{"compound": "gallium(III) nitride", "system": "Ruᵢ", "method": "HSE", "remark": "a lower state may be missing; a further charge may be stable; this method missed its lab check", "max. stable charge state q [e]": 2, "minimum stable charge state [e]": 0.00}